According to r²SCAN, a Zn atom (neighbours O at 1.88, 1.97 and 1.98 Å; H at 1.74 Å; nearest metal In at 2.99 Å; 1.74 Å from the defect) at an O vacancy holding one H (charge +1; as H on metal; the missing O was bonded to 1 In, 1 Ga and 1 Zn; nearest metals In at 2.0 Å, Zn at 2.0 Å, Ga at 3.4 Å, In at 3.6 Å and Zn at 4.1 Å) in InGaZnO4 (amorphous, low density, 4.75 g/cm³) (remark: such values missed their lab check; a learned potential made the glass) has a quadrupole coupling C_Q of ⁶⁷Zn of -19.3 MHz and a field-gradient asymmetry η of 0.84.